DFT results

- diamond-cubic germanium, Sn–P defect pair (Sn_Ge–P_Ge), lowest-energy structure taken separately for each charge: HSE06 elastic dipole P at charge +1, Fermi level at the valence band maximum, with P_ij = P δ_ij (positive for expansion of the host) 3.1 eV
- zinc-blende gallium(III) arsenide, Ru-for-Ga substitution (Ru_Ga), lowest-energy structure taken separately for each charge: DD-r²SCAN elastic dipole P at charge +1, Fermi level at the valence band maximum, with P_ij = P δ_ij (positive for expansion of the host) -1.2 eV